1. clean (0001) facet of Ru, HfCl4 adsorbed on a full inhibitor layer of 1,3-dimethylimidazol-2-ylidene (bound by IMe → C5H7N2* + ½ H2; 3.8 per nm²), less one molecule per cell,, 1.57 nm² supercell: transition-state theory on optB88-vdW//r2SCAN+rVV10 (remark: not checked against measurements; with estimated vibrations) Arrhenius activation energy Ea,des for desorption of the intact molecule, T = 250 °C 0.90 eV, log10 of the first-order rate constant for molecular desorption in s⁻¹ at 150 °C 6.9, log10 of the first-order rate constant for molecular desorption in s⁻¹ at 250 °C 8.9, log10 of the first-order rate constant for molecular desorption in s⁻¹ at 350 °C 10.3